First-principles data

compound, symmetry, system, theory, result
Ni1 Se2 Zn1, R-3m, under biaxial strain of -2.4% in the (0001) plane, PBE, lowest zone-center optical phonon frequency (negative if imaginary) 77.61 1/cm
W4S3Se4Te, Cm, -0.8% uniaxial strain along [010], PBE0@PBE, theoretical Eg^dir 2.449 eV